K3FeF6 [Fm-3m] / r2SCAN+SOC / magnetocrystalline anisotropy coefficient -0.041 MJ/m³ / MCA energy -0.044 meV per magnetic atom
Ba2Sc2Sb2P [I4/mmm] / r2SCAN+rVV10 / volume-normalised absorption cross-section of a small spherical particle in water over 400–700 nm 13 μm²/μm³ / volume-normalised absorption cross-section of a small spherical particle in water over 700–1350 nm 4.9 μm²/μm³
potassium barium phosphide (KBa₂P₅) [Cmc2₁] / r2SCAN+rVV10 / energy separation ΔE to the next valence band 0.00 eV
intermetallic V₄Al₂₃ [P6₃/mmc] / DFT-r2SCAN / shortest V–Al distance 2.52 angstrom / Al–Al nearest-neighbor distance 2.72 angstrom